| Crystal | Case | Theory | Remark | Result |
|---|---|---|---|---|
| α-quartz SiO2(0001) with 9.7 geminal silanols per nm² | reaction O-H* + WF6 → O-WF5* + HF (first ligand exchange), 1.44 nm² cell | transition-state theory on HSE06-D3(BJ)//r2SCAN+rVV10 with a ωB97M-V cluster correction | r2SCAN+rVV10 missed its lab check on barriers; a lower path may exist | log10 of the rate of crossing the barrier in s⁻¹ (from the gas at 1 Torr, per free site, 100 °C) -7.1; log10 of the rate of crossing the barrier in s⁻¹ (from the gas at 1 Torr, per free site, 200 °C) -5.5; log10 of the rate of crossing the barrier in s⁻¹ (from the gas at 1 Torr, per free site, 300 °C) -4.5; log10 of the rate of crossing the barrier in s⁻¹ (from the gas at 1 Torr, per free site, 400 °C) -3.7; log10 of the rate constant of crossing the barrier in s⁻¹ (from the adsorbed state, 100 °C) -0.1; log10 of the rate constant of crossing the barrier in s⁻¹ (from the adsorbed state, 200 °C) 2.2 |
| H-terminated Ge(100)-(2×1) (one H per dimer atom) | etch step (*Ge)2(*GeH)Ge• + HCl(g) → (*Ge)2(*GeH)GeCl + H(g) (the dangling bond taking Cl from HCl), 1.28 nm² cell | transition-state theory on HSE06-D3(BJ)//r2SCAN+rVV10 with a ωB97M-V cluster correction | r2SCAN+rVV10 missed its lab check on barriers; semilocal DFT tends to lower or remove radicals' barriers | log10 of the rate of crossing the barrier in s⁻¹ (from the gas at 1 Torr, per free site, 25 °C) -12.5; log10 of the rate of crossing the barrier in s⁻¹ (from the gas at 1 Torr, per free site, 250 °C) -5.3; log10 of the rate of crossing the barrier in s⁻¹ (from the gas at 1 Torr, per free site, 600 °C) -1.2; log10 of the rate constant of crossing the barrier in s⁻¹ (from the adsorbed state, 25 °C) -6.7; log10 of the rate constant of crossing the barrier in s⁻¹ (from the adsorbed state, 250 °C) 1.9 |
| amorphous Al$_{2}$O$_{3}$ with 7.2 F/nm² | ligand transfer F* + Ga(CH3)3 → CH3* + GaF(CH3)2, which hands CH3 to a top Al atom (originally bonded to 2 O and 2 F), 1.11 nm² cell | transition-state theory on r2SCAN+rVV10 | this method missed its lab check on barriers; a higher saddle may lie on the way; one patch of a glass that a learned potential made; the products lie above the transition state; the saddle may be that of another motion; the surface is metastable, as it has a lower form | log10 of the rate of crossing the barrier in s⁻¹ (from the gas at 1 Torr, per free site, 250 °C) 4.0; log10 of the rate of crossing the barrier in s⁻¹ (from the gas at 1 Torr, per free site, 350 °C) 3.3; log10 of the rate constant of crossing the barrier in s⁻¹ (from the adsorbed state, 150 °C) 10.5; log10 of the rate constant of crossing the barrier in s⁻¹ (from the adsorbed state, 250 °C) 10.9; log10 of the rate constant of crossing the barrier in s⁻¹ (from the adsorbed state, 350 °C) 11.2 |